First-principles data

Task: estimate the r2SCAN+rVV10 result for La₃YTe₆ (Pnnm, #58).
Answer: b-axis hole effective mass 0.21 mₑ, m_h* (∥ c) 0.73 mₑ and m_h* along a 0.81 mₑ